Calculated properties

r2SCAN+rVV10 run on Na6Ca(SO4)4 in C2 finished: net spin moment = 0.00 Bohr magnetons per atom
a learned potential, on slabs that it relaxed and DFT didn't run on SiO2 in I4/mmm finished: average surface energy of the equilibrium crystal shape from slabs relaxed with a machine-learned potential rather than DFT = 0.57 J/m^2, surface area share of the dominant form in the equilibrium morphology (slabs relaxed by ML potential, not DFT) = 66 %, flatness of the equilibrium crystal shape from slabs relaxed with a machine-learning potential rather than DFT = 1.04, elongation of the Wulff polyhedron based on surface slabs relaxed by a machine-learned force field instead of DFT = 1, Wulff particle sphericity Ψ (surface slabs relaxed by a machine-learning force field, not DFT) = 0.81
r2SCAN+rVV10 run on cesium tungstate in Fmm2 finished: ΔH_f = -2.34 eV per atom
a learned potential (on structures that it relaxed and DFT didn't) run on TaHfB₄ in Cmcm, ion: H, by: interstitial, directions: 1 finished: hydrogen interstitial migration energy along the most favorable pathway (machine-learning potential) = 0.56 eV